Q: What does optB88-vdW give for Li2W2O7 (P-1) (-2% biaxial strain in the (001) plane) (remark: doubtful)?
A: The directional harmonic mean hole mass ⟨1/m_h*⟩⁻¹ is 4.732 m_e.

Task: estimate the PBE result for a two-dimensional (2D) nanosheet of gallium(II) selenide (GaSe) (remark: doubtful).
Answer: directional harmonic mean hole mass ⟨1/m_h*⟩⁻¹ 3.155 m_e

Q: What does RPBE give for ordered Sn0.5Si0.5O2 (F-43m) (under an applied pressure of 1 GPa) (remark: doubtful)?
A: The directional harmonic mean hole mass ⟨1/m_h*⟩⁻¹ is 2.574 m_e.

Task: estimate the PBE result for SnTi5N8 (R-3m) (on the lattice of SnGe5N8).
Answer: directional harmonic mean hole mass ⟨1/m_h*⟩⁻¹ 0.573 m_e

Q: What does LAK give for AlGa6InN8 (Cm) ([100] axis strained uniaxially by -3%)?
A: The directional harmonic mean hole mass ⟨1/m_h*⟩⁻¹ is 0.622 m_e.

Task: estimate the PBE result for TiHfSr2O6 (I4/m) (remark: doubtful).
Answer: directional harmonic mean hole mass ⟨1/m_h*⟩⁻¹ 1.661 m_e

Task: estimate the revPBE+D3 result for β-bismuth monoiodide (+3% (001) biaxial strain).
Answer: directional harmonic mean hole mass ⟨1/m_h*⟩⁻¹ 0.577 m_e, E(ε) − E(0) 10.78 meV per atom and half-trace of the in-plane stress tensor (compression negative) 1.294 GPa

Task: estimate the PBE result for iron(III) tantalate (FeTaO4) (P21/c) (remark: doubtful).
Answer: directional harmonic mean hole mass ⟨1/m_h*⟩⁻¹ 1.005 m_e